First-principles data

With ωB97M-V//ωB97X-D3(BJ), we obtain for the electron-induced loss of a singly charged hydrogen cation from gas-phase SnH(SiH$_3$) leaving neutral Sn(SiH$_3$) and 2 free electrons (remark: not checked against measurements) a 0 K thermochemical threshold energy of 16.01 eV.
With CCSD(T)//ωB97X-D3(BJ), we obtain for the gas-phase dissociative electron attachment e⁻ + SiF3(OEt) → SiF2(OEt) + F⁻ (remark: not checked against measurements) a 0 K thermochemical threshold energy of 3.76 eV.
Calculations on the gas-phase dissociative ionization e⁻ + SiH3(CH2Ph) → SiH2(CH2Ph)⁺ (rearranged) + H + 2 e⁻ with r²SCAN-D4//ωB97X-D3(BJ) (remark: not checked against measurements) yield a 0 K thermochemical threshold energy of 10.16 eV.
Calculations on the gas-phase dissociative ionization e⁻ + GeMeCl3 → GeCl3 + CH3⁺ + 2 e⁻ with CCSD(T)//ωB97X-D3(BJ) (remark: not checked against measurements) yield a 0 K thermochemical threshold energy of 13.24 eV.
Calculations on the gas-phase dissociative electron attachment e⁻ + MoCl3(OtBu) → MoCl3 + OtBu⁻ with r²SCAN-D4//ωB97X-D3(BJ) (remark: not checked against measurements) yield a 0 K thermochemical threshold energy of 1.85 eV.
Calculations on the gas-phase ion-pair formation e⁻ + Si(allyl)Cl3 → Si(allyl)Cl2⁺ + Cl⁻ + e⁻ with r²SCAN-D4//ωB97X-D3(BJ) (remark: not checked against measurements) yield a 0 K thermochemical threshold energy of 8.14 eV.
Calculations on the gas-phase dissociative electron attachment e⁻ + AlCl(NCO) → Al(NCO) + Cl⁻ with CCSD(T)//ωB97X-D3(BJ) (remark: not checked against measurements) yield a 0 K thermochemical threshold energy of -0.51 eV.
With B2GP-PLYP-D3(BJ)//ωB97X-D3(BJ), we obtain for the gas-phase ion-pair formation e⁻ + SiMe3Br → SiMe2Br⁺ + CH3⁻ + e⁻ (remark: not checked against measurements) a 0 K thermochemical threshold energy of 10.53 eV.